Calculated properties

Al1 C2 Hf1 (space group P4/mmm, tetragonal) / DFT-HSE06 / density of states within about 0.4 eV of the Fermi level: 0.454 states/eV per atom
Ag4 Au3 Mg2 (space group C2/m, monoclinic) / DFT-PBEsol / lowest optical phonon at the zone centre (negative if imaginary): 53.30 cm⁻¹